compound; space group; method; remark; bulk modulus [GPa]
trigonal V2W6CN7; P3m1, no. 156; MACE-MPA-0 (machine-learned potential); -; 385
triclinic Mg2Pt3Pd8; P-1, no. 2; PET-MAD-S 1.6 (machine-learned potential); -; 158
ScMnGe; Pnma; MACE-MPA-0 (machine-learned potential); not the ground state; 88
cubic ZrMnZn4; F-43m, no. 216; GGA-PBEsol; -; 124
In2Ga3PAs4; Imm2; GGA-PBEsol; -; 65
TaW2MoN4; P-6m2; PET-OMat-S (machine-learned potential); -; 370
orthorhombic Co3PtCu5; Fmm2, no. 42; MACE-MPA-0 (machine-learned potential); -; 157
Ba2SrAl2SnO9; P-3m1; MACE-MPA-0 (machine-learned potential); -; 141
tetragonal RhNi4Cu4; I4/mmm, no. 139; PET-OMat-S (machine-learned potential); -; 175
tetragonal CaIr4Zn8; I4/mmm, no. 139; PET-OMat-S (machine-learned potential); -; 120
MgCu2SnSe4; P-42m; HSE; -; 56
tetragonal In8Ga; I4/mmm, no. 139; MACE-MPA-0 (machine-learned potential); doubtful: it relaxed to a cell whose proportions differ from the given one's by over 8%; 33
Mn2CoAl; P4mm; SevenNet-l3i5 (machine-learned potential); -; 186
monoclinic Zn2VO4; C2/m, no. 12; PET-OMat-S (machine-learned potential); -; 140
orthorhombic CuAlSeTe; I2_12_12_1, no. 24; HSE; -; 58
rhombohedral W2Co3Ni3; R32, no. 155; MACE-MPA-0 (machine-learned potential); -; 273
monoclinic Nb2Mo2CN3; P2/m, no. 10; PET-MAD-S 1.6 (machine-learned potential); -; 275
rhombohedral SrBiO3; R-3, no. 148; PBEsol+D3; -; 100
orthorhombic SrMn2Si2; Fmmm, no. 69; r²SCAN; -; 68
orthorhombic Ti3Pd2PtGe2Si; Amm2, no. 38; PET-OMat-S (machine-learned potential); -; 158
EuCuGa2; Cmcm; r²SCAN; -; 62
triclinic AsP3; P-1, no. 2; vdW-DF2; -; 26
monoclinic ZrTiS2Se2; P2/m, no. 10; vdW-DF2; -; 31
Zn2SiGeP4; I-4; r²SCAN; -; 89
orthorhombic Cs4CuBr3; Cmmm, no. 65; PET-MAD-S 1.6 (machine-learned potential); -; 10
orthorhombic FeCoPt; Imm2, no. 44; EAM (force field); -; 194
monoclinic Tl3Sb2AsTe6; C2/m, no. 12; r²SCAN; -; 34
tetragonal W5As4; I4/m, no. 87; GGA-PBEsol; -; 187
monoclinic SrCaW2O8; P2, no. 3; PET-OMat-S+D3(BJ) (machine-learned potential); -; 85
Ru2Co5; R-3m; PET-OMat-S (machine-learned potential); -; 210
TaRu3Si2; P4/mmm; PET-OMat-S (machine-learned potential); -; 241
tetragonal Sr6MgAg; I4/mmm, no. 139; MACE-MPA-0 (machine-learned potential); -; 15